[DFT-PBE] Mg2Zn3O5 in R-3m, no. 166, +2% [11-20] uniaxial strain: hole effective mass (harmonic mean over directions) = 1.196 m₀, strain energy E_s = 2.433 meV per atom, stress along the uniaxial loading direction (positive for tension) = 3.998 GPa
[rSCAN] MgO in Fm-3m, +3% uniaxial strain along [111]: hole effective mass (harmonic mean over directions) = 0.872 m₀
[PBE+D3(BJ)] ScVCl8 in P2, no. 3 (remark: doubtful): hole effective mass (harmonic mean over directions) = 1.963 m₀
[r²SCAN+rVV10] AsBN2 in R3m: hole effective mass (harmonic mean over directions) = 1.394 m₀
[DFT (r2SCAN)] Ti2ZrO6 in Immm, no. 71, at the lattice parameters of Hf2ZrO6 (remark: doubtful): hole effective mass (harmonic mean over directions) = 0.637 m₀
[DFT (r2SCAN)] pyrochlore Pb2Ta2O7 in Fd-3m, no. 227, at a pressure of 3 GPa (remark: doubtful): hole effective mass (harmonic mean over directions) = 2.165 m₀
[optB88-vdW] ScPb2SbO6 in P4/mmm, no. 123: hole effective mass (harmonic mean over directions) = 0.616 m₀
[r²SCAN+rVV10] CaPbF4 in R-3m, no. 166: hole effective mass (harmonic mean over directions) = 4.359 m₀
[DFT-PBE] SnGe3HfSiN8 in Pm, no. 6, +0.75% [100] uniaxial strain (remark: doubtful): hole effective mass (harmonic mean over directions) = 1.604 m₀
[optB88-vdW] ScCuOS in Pmm2, no. 25 (remark: doubtful: the gap is so narrow that the bands may be inverted): hole effective mass (harmonic mean over directions) = 1.429 m₀
[GFN1-xTB (tight binding)] HfSi4C5 in R3m, no. 160 (remark: doubtful): hole effective mass (harmonic mean over directions) = 2.268 m₀
[DFT-PBEsol] LaLuO3 in C2/m, no. 12, +2% [100] uniaxial strain, lateral dimensions fixed (remark: doubtful): hole effective mass (harmonic mean over directions) = 2.116 m₀
[MS2] SnWO5 in Cc, no. 9 (remark: doubtful): hole effective mass (harmonic mean over directions) = 7.658 m₀
[DFT-PBE] CdHgBeTe3 in P3m1, +1.5% uniaxial strain along [1-100]: hole effective mass (harmonic mean over directions) = 0.122 m₀, strain energy E_s = 0.839 meV per atom, stress along the uniaxial loading direction (positive for tension) = 0.596 GPa
[DFT-PBE] MgCdZn2O4 in P3m1, no. 156, (0001) biaxial strain, ε_∥ = -1.5%, ε_⊥ = 0: hole effective mass (harmonic mean over directions) = 0.512 m₀, strain energy E_s = 4.963 meV per atom, mean in-plane stress (negative in compression) = -3.939 GPa
[PBE+D3] Cs2LiBiBr6 in Fm-3m, +0.5% uniaxial strain along [111] (remark: doubtful): hole effective mass (harmonic mean over directions) = 1.180 m₀
[revTPSS] Cs2PbSnBr6 in Fm-3m, no. 225, +0.8% [001] uniaxial strain: hole effective mass (harmonic mean over directions) = 0.115 m₀
[DFT-PBEsol] YSc2GaN4 in Cm, at 4 GPa: hole effective mass (harmonic mean over directions) = 0.498 m₀
[GLLB-SC] Sr2HfTiO6 in P4/mmm, no. 123, -1% [100] uniaxial strain (remark: doubtful): hole effective mass (harmonic mean over directions) = 1.500 m₀
[DFT-PBE] Cs3Cl2Br in Immm, no. 71, -3.6% [100] uniaxial strain, lateral dimensions fixed (remark: doubtful): hole effective mass (harmonic mean over directions) = 1.942 m₀
[DFT (r2SCAN)] NaHSeO4 in P2_1/c, no. 14, at the lattice parameters of NaHSO4 (remark: doubtful): hole effective mass (harmonic mean over directions) = 5.361 m₀
[DFT (LDA)] HfSiC2 in Cm, no. 8: hole effective mass (harmonic mean over directions) = 0.769 m₀
[DFT-PBEsol] Mo2S3Te, ultrathin sheet, ε_biax = -3% in plane: hole effective mass (harmonic mean over directions) = 3.047 m₀, strain energy E_s = 28.27 meV per atom, avg. in-plane σ_2D (tension > 0) = -5.205 N/m
[optB88-vdW] Hf3SSe5 in R3, -1% biaxial strain in the (0001) plane: hole effective mass (harmonic mean over directions) = 0.280 m₀, strain energy E_s = 2.298 meV per atom, mean in-plane stress (negative in compression) = -1.482 GPa